Calculations on the band of the O-H stretch of hydrogen-bonded OH2 bonded to Y (one mode per cell) at the reacting site before the step Y-O-H* + HfCl4 → Y-O-HfCl3* + HCl (earlier: YCp3 binds at O-H and loses Cp as CpH, then H2O replaces the grafted group's Cp with OH, releasing CpH (twice)) on α-cristobalite SiO2(101) with 4.9 single silanols per nm² (1.6 nm² cell) with r2SCAN+rVV10 (remark: such values missed their lab check in r2SCAN+rVV10; one OH had gained or lost an atom beforehand, which the equation doesn't show; noisy force constants) yield a harm. freq. of 3245 cm^-1 and a harmonic freq. (deuterated, H → D) of 2360 cm^-1.